Computed values

- NaBaOH (P4/nmm, no. 129): rMGGAC average electron effective mass 0.54 m₀
- LiCuAl$_2$Se$_4$ (I$\bar{4}$2m, no. 121): sX-LDA average electron effective mass 0.21 m₀
- BiAsTa₂O₈ (P1̄, no. 2): WC (remark: doubtful) average electron effective mass 1.34 m₀
- MgPbHg2S4 (I-42m): PBEsol average electron effective mass 0.38 m₀
- InGa$_3$Al$_4$P$_8$ (R3m, no. 160): HISS average electron effective mass 0.34 m₀
- Au$_2$In$_2$Se$_3$S (Pm, no. 6): r2SCAN+D3(BJ) average electron effective mass 0.33 m₀
- Al$_4$GeSiO$_{10}$ (Amm2, no. 38): r2SCAN average electron effective mass 0.60 m₀
- NaAgF2 (P63/mmc): HSE06 average electron effective mass 0.59 m₀
- MgAg$_2$TiS$_4$ (I$\bar{4}$2m, no. 121): vdW-DF3-opt1 average electron effective mass 1.19 m₀
- BaTiN2 (I-42d): PBEsol average electron effective mass 1.44 m₀
- Cd3HgZn2Te3Se3 (Cm): r2SCAN average electron effective mass 0.08 m₀
- Fr$_2$K$_2$OBrCl (I4mm, no. 107): r2SCAN average electron effective mass 0.36 m₀
- GaAl2PSb2 (P3m1): mBJ average electron effective mass 0.18 m₀
- Li2CrInO4 (C2/m): PBEsol+SOC average electron effective mass 0.54 m₀
- Cd2ZrO4 (Imma): LDA average electron effective mass 0.31 m₀
- AgInGeO4 (I-4): PBEsol average electron effective mass 0.25 m₀
- LaBr$_2$Cl (Cmcm, no. 63): r2SCAN average electron effective mass 2.94 m₀
- Sn$_2$TiO$_4$ (P$\bar{3}$m1, no. 164): BEEF-vdW average electron effective mass 1.93 m₀
- Ba2MgTeO6 (Fm-3m): r2SCAN average electron effective mass 0.37 m₀
- CdSb$_2$ (Pna2$_1$, no. 33): LDA average electron effective mass 0.10 m₀
- SiPtO$_4$ (I4$_1$md, no. 109): PBEsol average electron effective mass 0.53 m₀
- ScPdAs (F-43m): LDA (VWN) average electron effective mass 0.21 m₀
- Na$_2$Hf$_2$O$_5$ (C2/m, no. 12): LDA+U average electron effective mass 0.52 m₀
- In$_2$Te$_2$BrI (Cm, no. 8): r2SCAN+D3(BJ) average electron effective mass 0.47 m₀